1. Zr3Si3N8 (R3), neutral Si vacancy, 28-atom cell, from the pure elements: PET-OMat-S (machine-learned potential) formation energy 6.26 eV
2. Al3SbAs2 (P3m1), (11-20) surface, 4.2 Å film: PET-MAD-S 1.6 (machine-learned potential) surface energy 0.59 J/m²
3. rock-salt barium selenide, (1 1 0) surface plane, thickness t = 4.7 Å: DFT-r2SCAN ionization energy 4.45 eV; vs measured: BaSe (cubic, Fm-3m): ionisation energy = 4.7 eV (298 K, photoelectric threshold)
4. Ga4C (R-3m): DFT-PBE formation energy 0.28 eV per atom
5. MgO (Pm-3n), Sb substituting for Mg, 1 in 12: DFT (LDA) net spin moment of the cell 1 μB, largest spin moment on one atom 0.433 μB
6. rutile VO2 (P42/mnm): DFT-r2SCAN density of states within about 0.2 eV of the Fermi level 0.781 states/eV per atom
7. tetragonal C1 Ge1 Si2 (P-4m2, no. 115), F_i×, 32 atoms per supercell: DFT-PBE density of states within about 0.4 eV of the Fermi level 0.183 states/eV per atom
8. monoclinic Mg4 O5 Zn1 (C2/m, no. 12), (1 0 0) surface plane, thickness t = 4.3 Å: MACE-MPA-0 (machine-learned potential) surface energy 2.68 J/m²